First-principles data

DFT (r2SCAN) gives a PtSi/ZnO (000-1) Schottky junction an areal energy density of the interface of -0.39 J m-2.
DFT (r2SCAN) predicts that a TiAl/diamond (001) Schottky junction has an areal energy density of the interface of 2.87 J m-2.
DFT (r2SCAN) gives V3Pt on O-terminated diamond(001) an areal energy density of the interface of -2.65 J m-2.
DFT (r2SCAN) predicts that Hf4CuSi4 on GaP(001) has an areal energy density of the interface of 0.38 J m-2.
DFT (r2SCAN) predicts that an ErSb/Ge (111) Schottky junction has an areal energy density of the interface of 0.64 J m-2.
DFT (r2SCAN) gives a Hf5Si3/Si (001) Schottky junction, with W segregation an areal energy density of the interface of 0.85 J m-2.
DFT (r2SCAN) gives a MoAl5/CdSe (10-10) Schottky junction an areal energy density of the interface of 0.60 J m-2.
DFT (r2SCAN) gives a TaSi2/Si (111) Schottky junction, with Y segregation an areal energy density of the interface of 1.33 J m-2.
DFT (r2SCAN) predicts that a ZrRu2/ZnS (001) Schottky junction has an areal energy density of the interface of 0.16 J m-2.
DFT (r2SCAN) gives PdSb on AlGaN2(000-1) an areal energy density of the interface of 2.13 J m-2.
DFT (r2SCAN) predicts that a MoIr3/InGaAs2 (110) Schottky junction has an areal energy density of the interface of 1.21 J m-2.
DFT (r2SCAN) gives a ZrGa/Ge (001) Schottky junction an areal energy density of the interface of 0.03 J m-2.
DFT (r2SCAN) predicts that a NbRh3/ZnO (10-10) Schottky junction has an areal energy density of the interface of 1.87 J m-2.
DFT (r2SCAN) gives a VH2/InP (001) Schottky junction an areal energy density of the interface of 0.73 J m-2.
DFT (r2SCAN) predicts that a RhSi/diamond (001) Schottky junction has an areal energy density of the interface of 4.13 J m-2.
DFT (r2SCAN) predicts that a Nb3Ge/4H-SiC (0001) Schottky junction has an areal energy density of the interface of 1.75 J m-2.